Simulation summary

Compound	Space group	Case	Method	Remark	Result
uncovered (110) face of molybdenum	-	C atom (bonded to 3 H and Si) of intact adsorbed SiMeCl3, surface coverage 0.89 nm⁻²	RPBE ΔSCF on r²SCAN+rVV10 geometries	not checked against measurements; at best metastable, as a reacted form is lower	core-level C 1s binding-energy shift (relative to C bonded to 3 H and Si in gaseous SiMeCl3, after adding the adsorbate-free surface's work function) -1.39 eV
amorphous In-Ga-Zn oxide (In:Ga:Zn = 1:3:2)	-	O atom (bonded to 1 In and 2 Ga; 3.98 Å from the defect) at interstitial H (charge -1; as a hydroxyl; nearest metals Zn at 2.4 Å, Zn at 2.4 Å, Zn at 2.4 Å, Ga at 2.6 Å and In at 2.7 Å)	LAK on r²SCAN geometries	such values missed their lab check; a learned potential made the glass; metals trap two of the electrons, and in HSE06 such forms are almost never as stable as charge +1; includes a lasting rearrangement of the glass	quadrupole coupling C_Q of ¹⁷O 4.59 MHz
bilayer of α-In2Se3-type In2Te3 (fourfold side down) in AbBcA AcCbA stacking	-	site order: bottom to top, uppercase = anion	optB86b-vdW	not checked against measurements; rough, as the gap is nearly or fully closed; a layer's own planes slip at some shifts, so it may keep its form only by symmetry; sensitive to the choice of valence shells	energy relative to AbBcA BaAcB stacking 127.37 meV per unit cell; interlayer spacing between the facing atomic planes 4.095 Å
hydroxylated monoclinic HfO2(-111), with 2.3 terminal OH, 2.3 bridging OH and 2.3 H2O per nm²	-	reaction O-H* + Hf(NMe2)4 → O-Hf(NMe2)3* + HNMe2 (first ligand exchange), 1.31 nm² cell	rev-vdW-DF2//r²SCAN+rVV10	r2SCAN+rVV10 missed its lab check on barriers; a barrierless path may exist	activation barrier (from the adsorbed state) -0.01 eV; transition-state energy (relative to the separated reactants) -1.20 eV; reverse barrier (from the adsorbed products) 1.09 eV
reaction Ti(CH3CH(CH3)O)3* → TiO(CH3CH(CH3)O)2* + CH3CHCH3* on N/Ti-terminated TiN(100)	-	-	r²SCAN+rVV10//rev-vdW-DF2	this method puts whole depositions too far uphill	reaction energy (each species adsorbed separately) -0.97 eV
lone W adatom on stepped Al(111) at the B step (triangular microfacet)	-	-	r²SCAN+rVV10	this method missed its lab check on barriers; the adatom is metastable, as it's lower once it enters or rearranges the surface; it may sink or react before it hops; the adatom is partly embedded, or the surface buckles under it	hopping barrier along the step's foot 0.352 eV
m-zirconia	-	N(O)–N(O) complex, charge +3, spin 1/2, on the O site with 3 Zr at a mean 2.09 Å and the O site with 3 Zr at a mean 2.09 Å, about C1 symmetry, nucleus: O with 4 Zr at 2.13 to 2.33 Å, 2.83 Å from the atom with the most spin	r²SCAN on HSE06 geometries	-	quadrupole coupling eQVzz/h of ¹⁷O 0.86 MHz; net spin on the atom (in its Voronoi cell) 0.017 electrons
a-HfO2/1L-WSe2 heterostructure	-	W atom (bonded to 5 Se at 2.47 to 2.52 Å; 2.9 Å from the defect's centre; 3.0 Å into the monolayer WSe2 from the other interface) at a Se vacancy with added 2 F (charge -1; spin moment 1 μB; 1.3 Å into the monolayer WSe2 from the interface) in a stack	PBEsol ΔSCF on HSE06+D3(BJ) geometries	atoms' shifts narrowly missed their lab check; one small model of the interface; the mean of any spin-split line	core-level W 4f binding-energy shift (relative to the mean line inside the monolayer WSe2 without the defect) -0.37 eV
C-type yttrium oxide	-	F(O)–Ge(Y) complex, ground-state structure at each charge state q	DFT-HSE06	the supercell may bias an open shell's anisotropy; not checked against measurements	lowest principal value of the elastic dipole (positive if it expands the crystal) (charge -1, Fermi level at the valence band top) 3.2 eV; middle principal value of the elastic dipole (positive if it expands the crystal) (charge -1, Fermi level at the valence band top) 8.7 eV; highest principal value of the elastic dipole (positive if it expands the crystal) (charge -1, Fermi level at the valence band top) 10.2 eV
gaseous SnF2(NH2)2	-	name: diamidodifluorotin	binary-encounter-Bethe (BEB) theory on G0W0 levels//ωB97X-D3(BJ)	not checked against measurements	total electron-impact ionization cross section at 100 eV 10.7 Å²; total electron-impact ionization cross section at 200 eV 9.08 Å²; total electron-impact ionization cross section at 500 eV 5.62 Å²; total electron-impact ionization cross section at 1000 eV 3.48 Å²
p-OSG (SiCOH) with 2 CH3 per 3 Si (cell composition Si27C18O45H54)	-	reaction Si-CH3 + CH3OH → Si-OCH3 + CH4 of one molecule with one Si-CH3 bond, 3-bond average, typical sites	r²SCAN+rVV10	barely checked against measurements; the glass is a bond-switching model; probably about 0.2 eV too low, to judge by coupled cluster on molecules	transition-state energy (relative to the free gas and the empty glass) 1.62 eV; activation barrier (from the molecule's lowest state beside the bond) 2.13 eV
low quartz (silica)	-	Ga(Si)–Zr(Si) complex, charge 0, spin 1/2, about C1 symmetry, nucleus: Zr with 4 O at 1.90 to 2.05 Å, part of the defect, 2.05 Å from the atom with the most spin	DD-PBE0 on HSE06 geometries	HSE06, which gave the structure, may spread the hole too far; the isotropic part is numerically unsure by about 3 MHz; the isotropic part lacks core polarization	isotropic ⁹¹Zr hyperfine coupling a 18.2 MHz
splitting of surface-bound HCHO into surface-bound CH2 and O on the iridium (111) surface already carrying 1.9 cyclopentadienyl ligands per square nanometer	-	simulation cell of 1.61 nm² in the surface plane	rev-vdW-DF2	this method missed its lab check on clean surfaces' barriers; the layer has a lower arrangement that the search missed; any barrier to entering the layer is left out	energy of the transition state relative to the gas-phase reactant 0.00 eV
amorphous In-Zn oxide (In:Zn = 1:2)	-	Zn atom (bonded to 4 O; 1.84 Å from the defect) at an O vacancy (charge +2; the missing O was bonded to 1 In and 3 Zn; nearest metals Zn at 1.8 Å, In at 2.5 Å, Zn at 2.5 Å, Zn at 2.6 Å and In at 3.3 Å)	DFT-r2SCAN	not checked against measurements; a learned potential made the glass; includes a lasting rearrangement of the glass; without the cell's charged background, about 0.2 eV higher per unit of positive charge; with the core hole its sign may differ	initial-state Zn 1s binding-energy shift (relative to its element's mean in the defect-free film) 0.76 eV; initial-state Zn 1s binding-energy shift (relative to the same atom without the defect) 0.54 eV
hexagonal gallium nitride	-	Al(Ga)–Fe(Ga) complex, charge 0, spin 5/2, about C1 symmetry, nucleus: Ga with 4 N at 1.94 to 1.95 Å, 3.2 Å from the atom with the most spin, mean of 2 alike	DFT-HSE06	the isotropic part lacks core polarization	isotropic ⁶⁹Ga hyperfine coupling a 6.42 MHz; axial ⁶⁹Ga hyperfine coupling b (A∥ = a + 2b) 0.94 MHz
amorphous SiOₓ with x = 1.5 (modelled as Si44O66)	-	reaction Si-O + NH3 → Si-NH2 + H-O of one molecule with one Si-O bond, at one 1.63 Å bond picked as typical, with the attacked Si bonded to 4 O, and the leaving O to 2 Si at an angle of 156° to the bond, at the transition state	r²SCAN+rVV10	the glass is a bond-switching model	Bader charge of the attacked Si 3.22 e; Bader charge of the leaving O -1.52 e; Bader charge of the molecule's N -1.55 e; Bader charge of the transferred H 0.56 e
amorphous InGaZnO4 surface model (OH coverage = 6.9 nm⁻²)	-	band of the Si-H stretch of SiH2 bonded to N and O (the higher in wavenumber of 2 such; one mode per cell) at the reacting site before the step O-H* + O-SiH2(NEt2)* → (O)2SiH2* + HNEt2 (earlier: SiH2(NEt2)2 binds at O-H and loses NEt2 as HNEt2), lateral cell size 1.2 nm²	r²SCAN+rVV10	such values missed their lab check in r2SCAN+rVV10; one small patch, and a learned potential made the glass	harmonic wavenumber 2195 cm-1; anharmonic wavenumber (Morse estimate) 2117 cm-1; harmonic wavenumber with D in place of H 1579 cm-1
amorphous In-Ga-Zn-O (In:Ga:Zn = 1:4:1)	-	Ga atom (bonded to 4 O; 3.50 Å from the defect) at an O vacancy (charge +2; the missing O was bonded to 1 Ga and 2 Zn; nearest metals Ga at 2.2 Å, Zn at 2.4 Å, Zn at 2.6 Å, Ga at 3.2 Å and Ga at 3.5 Å)	DFT-r2SCAN	not checked against measurements; a learned potential made the glass; includes a lasting rearrangement of the glass; without the cell's charged background, about 0.2 eV higher per unit of positive charge; with the core hole its sign may differ	initial-state Ga 1s binding-energy shift (relative to its element's mean in the defect-free film) 0.56 eV; initial-state Ga 1s binding-energy shift (relative to the same atom without the defect) 0.61 eV
CH3C(CH)O* dissociation into CH3CO* and CH* on Pt(111)	-	-	rev-vdW-DF2	-	C-C distance in the transition state (breaking bond) 1.80 Å; magnitude of the transition state's imaginary frequency (rigid slab) 529 cm-1; net Bader charge on the adsorbate in the transition state -0.29 e; zero-point correction to the forward barrier -0.10 eV
silicon	Fd-3m	Al replacing Si at a full screw dislocation, Burgers vector 1/2⟨110⟩, line along ⟨110⟩, core structure: glide set, reconstructed with a double period, one defect per 15.4 Å of line	HSE06 on r²SCAN geometries	the same calculation in r2SCAN missed its lab check	binding energy to the dislocation (positive if they attract, charge -1) 0.36 eV
the aqueous equilibrium [WO2(C2HO4)(C2O4)(H2O)]⁻ + C2H2O4 ⇌ [WO(C2HO4)(C2O4)2(H2O)]⁻ + H2O	-	ligand, in any protonation state: oxalate	r²SCAN-D4/SMD//B3LYP-D4 with no outer waters	not checked against measurements, and ωB97M-V/SMD's mean absolute error on binding constants is 9.3 log units	log10 of the equilibrium constant at 25 °C -2.4
luzonite-type Ga3AlAs4	-	Mn(Ga), ordered alloy, chemical potentials referenced to the elemental phases	r²SCAN with HSE06 band edges	not checked against measurements	formation energy with Fermi level in mid gap 0.46 eV; most stable charge with Fermi level in mid gap -1 e
adsorbed Cl monomer on ML 1T-SnS2	-	-	rev-vdW-DF2	not checked against measurements	adsorption energy from the free atom (negative if bound) -0.957 eV
In-Ga-O in the amorphous phase (In:Ga at. ratio 1:2)	-	O atom (bonded to 1 In and 3 Ga; 3.11 Å from the defect) at an O vacancy holding two H (charge +2; as one H on metal and a hydroxyl; the missing O was bonded to 3 Ga; nearest metals Ga at 1.8 Å, Ga at 2.3 Å, Ga at 2.7 Å, Ga at 3.0 Å and Ga at 3.0 Å)	DFT-r2SCAN	not checked against measurements; a learned potential made the glass; without the cell's charged background, about 0.2 eV higher per unit of positive charge; with the core hole its sign may differ	initial-state O 1s binding-energy shift (relative to its element's mean in the defect-free film) 0.51 eV; initial-state O 1s binding-energy shift (relative to the same atom without the defect) -0.22 eV